Calculated properties

r²SCAN predicts that TiP (Fm-3m) has a cell volume per atom of 15.5 A^3/atom.